According to ωB97X-D3(BJ), the bimolecular gas-phase insertion step SiF2 + WF6 → W(SiF3)F5 has a reaction entropy at 298 K and 1 bar of -138.0 J/(mol K) and a zero-point contribution to the reaction enthalpy of 7.1 kJ/mol.